First-principles data

We ran HSE06 hybrid DFT on La on Al's site next to interstitial Cu in alpha-Al2O3 (R-3c) (charge 0, spin 1/2, about C1 symmetry, nucleus: O with 4 Al at 1.87 to 2.09 Å, 3.32 Å from the atom with the most spin) (remark: this charge is never the stable one) and found that its ¹⁷O principal hyperfine coupling constant (smallest in magnitude) is -31.5 MHz, its ¹⁷O HFC principal value A_ii (second largest in magnitude) is -31.5 MHz, its oxygen-17 hyperfine interaction tensor eigenvalue farthest from zero is -40.5 MHz and its core contribution to the ¹⁷O Fermi contact term is 1.63 MHz.

We ran HSE06-D3(BJ)//r²SCAN+rVV10 on the etch step (*N)3Si(OH) + H2O(g) → (*N)2Si(OH)2 + *NH (H2O breaking the Si-N back bond) on amorphous Si3N4 substrate covered with NH2 at 4.3 per nm² and NH at 4.3 per nm² (at the Si that starts bonded to O at 1.65, N at 1.73, N at 1.78 and N at 1.79 Å, whose 1.79 Å bond breaks, 1.16 nm² cell) (remark: one patch of a glass that a learned potential made; one site of one small amorphous model; the surface is metastable, as it has a lower form) and found that its calculated pre-reaction bandgap of the thin slab with surface states is 4.40 eV, its E_HOMO (slab, before reaction, vs. vacuum) is -5.23 eV, its vacuum-aligned LUMO level of the starting slab is -0.84 eV and its calculated thin-slab band gap including surface states at the transition state is 4.54 eV.

We ran optB88-vdW//rev-vdW-DF2 on the elementary step Mo(CH2CHCHCH2)3* → Mo(CH2CHCHCH2)2(CH2CHCCH2)* + H* on CO-covered Mo(110) with 9.1 preadsorbed CO per nm² (1.75 nm² cell) (remark: the same calculation in rev-vdW-DF2 missed its lab check on clean surfaces' barriers; any barrier to entering the layer is left out) and found that its TS energy vs. gas-phase reactant is 0.21 eV.

When an O atom (bonded to 2 In and 1 Ga; 3.17 Å from the defect) at an O vacancy holding one H (charge -1; as H on metal; the missing O was bonded to 2 In and 2 Ga; nearest metals Ga at 2.3 Å, In at 2.3 Å, Ga at 2.5 Å, In at 2.7 Å and Ga at 2.8 Å) in a-InGaO (In:Ga = 1:1) is calculated with r2SCAN meta-GGA (remark: not checked against measurements; a learned potential made the glass; it may ionize in a larger cell; metals trap two of the electrons, and in HSE06 such forms are almost never as stable as charge +1; without the cell's charged background, about 0.2 eV higher per unit of positive charge; with the core hole its sign may differ), the initial-state O 1s binding energy relative to the average for oxygen in the defect-free film is -1.07 eV and the initial-state O 1s core-level shift (CLS) from the same atom's binding energy in the pristine structure is -0.22 eV.

When Ru on Sb's site in BiSbTe3 (P2/m) (an ordered alloy) is calculated with r²SCAN+rVV10 (remark: the spin is unsure), the N_unpaired (q = 0) is 1, the N_unpaired (q = -1) is 0.0 and the μ_Ru in the PAW sphere at defect charge state q = 0 is 0.47 Bohr magnetons.

When the reaction Ni(iPr-amd)2* → Ni(iPr-amd)* + iPr-amd* on Ni/Si-terminated NiSi(111) precovered with 1.3 N(CH3)2 per nm² (1.54 nm² cell, iPr-amd: N,N'-diisopropylacetamidinate) is calculated with harmonic transition-state theory on rev-vdW-DF2 (remark: this method missed its lab check on clean surfaces' barriers; the surface itself rearranges; the layer rearranges into a higher form than its reference, and a lower one may exist; DFT didn't follow the whole path; may be too fast, as any rise to the separated fragments isn't counted), the log10(reaction probability per collision from the gas) at 300 °C, site blocking by the layer ignored is 0.0.

When an O vacancy holding one H in amorphous In-W oxide (In:W = 5:1) (mean over sites) is calculated with HISS + transition-state theory with r²SCAN prefactors (remark: a learned potential made the glass; not checked against measurements; in r2SCAN it would probably ionise first at some sites), the log10 rate constant (s⁻¹) at 100 °C for M–H → M′–H transfer over the lowest barrier, q = +1 is -4.9, the log10 rate constant (s⁻¹) at 250 °C for M–H → M′–H transfer over the lowest barrier, q = +1 is 0.4 and the log10 rate constant (s⁻¹) at 400 °C for M–H → M′–H transfer over the lowest barrier, q = +1 is 3.3.

When Pd4 adsorbed on single-layer 1T-PtSe2 (lowest form found, unreacted with the surface) is calculated with DFT (PBEsol) (remark: the same calculation in r2SCAN+rVV10 missed its lab check), the −E_form per atom of the adsorbed cluster, relative to isolated adatoms (positive = stable) is 0.30 eV, the energy per atom relative to the bulk metal is 1.30 eV and the binding energy per atom relative to free atoms (positive = bound) is 3.14 eV.

When Ti(CH3CH(CH3)O)4 adsorbed on Si/Ti-terminated C54-TiSi2(131) (axes a < b < c) is calculated with r²SCAN+rVV10//rev-vdW-DF2 (remark: the same calculation in rev-vdW-DF2 missed its lab check), the adsorption energy, with more negative values meaning stronger binding is -4.00 eV and the ΔE_form (ref. Ti(s), CH4(g), H2O(g), H2(g)) is 1.08 eV.

When one CO2 molecule on suspended monolayer hexagonal BN with a 13-atom hole of the three rings around one B whose 9 rim atoms are each passivated by one H (in its physisorption well) is calculated with r²SCAN+rVV10, the centre-of-mass height above the mid-plane of the sheet is 1.79 Å, the lateral offset d_∥ of the centre of mass relative to the defect centre is 1.80 Å, the acute angle between the molecular axis and the sheet normal is 44 deg, the net Bader charge on the molecule is -0.02 e, the shortest contact distance d_min from O in the molecule to H in the sheet is 2.63 Å and the shortest contact distance d_min from C in the molecule to N in the sheet is 3.17 Å.

We ran HSE06 on r²SCAN geometries on an O atom (bonded to 2 In and 2 Zn; 3.74 Å from the defect) at interstitial H (charge +1; as a hydroxyl; nearest metals Zn at 2.4 Å, In at 2.6 Å, In at 2.7 Å, In at 2.8 Å and Zn at 2.8 Å) in a-InZnO (In:Zn = 5:1) (remark: such values missed their lab check; a learned potential made the glass) and found that its C_Q (e²qQ/h) of ¹⁷O is -3.39 MHz.

When wurtzite GaN with Li on 4.17% of the cation sites and Ti on 8.33% of the cation sites (stress-free, one quasi-random Ga42Ti4Li2N48 cell, uniform polarization reversal through the layered hexagonal structure) is calculated with r²SCAN+rVV10 (remark: this method missed its lab check; real films switch at far lower fields), the ideal coercive field from the steepest point of the switching energy profile, forward is 34.6 MV/cm and the intrinsic coercive field from max. dE/dP along the path, backward switching is 34.1 MV/cm.

When the reaction Ni(CH2CHCH2)(Cp)* → Ni(CH2CHCH)(Cp)* + H* on Si-terminated NiSi2(111) precovered with 5.2 CH2CHCH2 per nm² (1.15 nm² cell) is calculated with optB88-vdW//rev-vdW-DF2 (remark: the same calculation in rev-vdW-DF2 missed its lab check on clean surfaces' barriers; the layer has a lower arrangement that the search missed; the surface itself rearranges; counts from the reactant's rearranged layer; the top may be too high, as its layer is in a higher form than the reactant's; the search may have missed a lower arrangement of the layer), the TS energy vs. gas-phase reactant is 1.23 eV.

We ran HSE06-D3(BJ)//r²SCAN+rVV10 on the ligand transfer F* + BCl3 → Cl* + BFCl2, which hands Cl to a top Sc atom (originally bonded to 5 F) on ScF3(100) (5-fold-coordinated site) (1.62 nm² cell) (remark: not checked against measurements) and found that its energy of the deepest well located, relative to the separated reactants is -1.90 eV and its ΔE from the most strongly bound state found to the isolated products is 1.41 eV.

When the Te(Si)–As(Si) complex in diamond cubic Si (#227) (net spin 1 μB at charge +2 and 0 μB at charge +1) is calculated with HSE06 hybrid DFT (remark: it has rearranged away from the named sites; the pair isn't bound at some charges; such values missed their lab check), the E_rel (q = +2, from the q = +1 geometry) is 0.42 eV and the E_rel (q = +1, from the q = +2 geometry) is 0.31 eV.

When Mo(Si) in ZrSi2 (#63) (the lowest of the inequivalent sites, rich limits set by the pure elements or spontaneous vacancies, ignoring other compounds) is calculated with RPBE on r²SCAN geometries (remark: not checked against measurements), the solution energy of Mo under Zr-rich conditions, relative to bulk Mo is 0.95 eV and the solution energy of Mo under Si-rich conditions, relative to bulk Mo is 1.78 eV.

We ran HSE06 hybrid DFT on Re(Ti) in rutile TiO2 (#136) (net spin 3 μB at charge 0 and 4 μB at charge -1) (remark: the spin is unsure; depends on the cell's size) and found that its acceptor ionization energy (0/-1) is 3.12 eV and its (0/-1) thermodynamic transition level below the conduction band edge is 0.30 eV.

We ran LAK on r²SCAN geometries on a Zn atom (bonded to 4 O at 1.88 to 1.97 Å) in a-InZnO (In:Zn = 1:5) (defect-free, quenched sample 4) (remark: such values missed their lab check; a learned potential made the glass) and found that its ⁶⁷Zn quadrupolar coupling constant C_Q is -11.6 MHz.

When a free-standing (001) slab of monoclinic (P21/c) ZrO2 with 6 cation layers (2×1 cell, bare, doped with 2 Nd for Zr and 1 O vacancy per 54 Å² cell, dopants in the outermost cation layer) is calculated with r²SCAN on r²SCAN+rVV10 geometries (remark: the same calculation in r2SCAN+rVV10 missed its lab check; includes a lasting rearrangement of the host; the doped film is only metastable with the dopants in the middle; includes a rearrangement of a face with the dopants in the middle), the segregation energy relative to the film centre, negative if favourable is -0.665 eV per Nd.

We ran r²SCAN on r²SCAN+rVV10 geometries on a surface N atom (bonded to 2 H, O and Hf; donating an H bond to O; 0.1 Å above the adsorbate-free surface's top heavy atom) beside reacted XeF2 (split into Xe (with no bond to the surface) and 2 × F (on Hf)) on aminated monoclinic HfO2(001), with 3.8 bridging NH2 and 3.8 bridging OH per nm² (coverage 0.95 per nm²) (remark: the surface is metastable, as it has a lower form; other products may be lower) and found that its Bader atomic charge q(N) in the electronic ground state is -0.76 e.

When gaseous Ni(CO)2(py) (name: dicarbonyl(pyridine)nickel) is calculated with G0W0@ωB97X-D3(BJ)//ωB97X-D3(BJ) (remark: not checked against measurements), the BE of occupied level 13 (levels counted from the highest, degeneracies grouped) is 15.3 eV, the BE of occupied level 14 (levels counted from the highest, degeneracies grouped) is 15.6 eV, the BE of occupied level 15 (levels counted from the highest, degeneracies grouped) is 16.9 eV, the BE of occupied level 16 (levels counted from the highest, degeneracies grouped) is 16.9 eV, the BE of occupied level 17 (levels counted from the highest, degeneracies grouped) is 17.9 eV and the BE of occupied level 18 (levels counted from the highest, degeneracies grouped) is 18.1 eV.

When Ru(Ga) in ordered Ga0.5Al0.5Sb (#115) (an ordered alloy, with the pure elements as reservoirs) is calculated with rev-vdW-DF2 with HSE06 band edges (remark: not checked against measurements), the ΔH_f (E_F = E_VBM + E_g/2) is 2.27 eV and the favored charge state for the Fermi level at the gap center is 1 e.

We ran PBE0-D3(BJ)//ωB97X-D3(BJ) on the gas-phase dissociative ionization e⁻ + AlCl2(hmds) → AlCl(hmds)⁺ (rearranged) + Cl + 2 e⁻ (hmds: bis(trimethylsilyl)amido) (remark: not checked against measurements) and found that its thermodynamic threshold energy at 0 K is 10.96 eV.

We ran TASK on an O vacancy with 2 N in place of 2 O beside it near the interface of amorphous HfO2 on amorphous In2O3 (1.3 Å into the amorphous In2O3 from interface 1) (remark: one site in one model; shallow levels aren't counted; the defect moves or rebonds away from this site; a more oxidized form may be more stable) and found that its thermodynamically stable charge state with E_F at the valence band maximum of amorphous In2O3 is 6 e.